Computed values

r²SCAN gives a (210)-oriented surface of orthorhombic zinc germanium phosphide (ZnGeP₂) (space group Pna2₁) (remark: may be polar) a surface energy per unit area of 0.8 J m-2.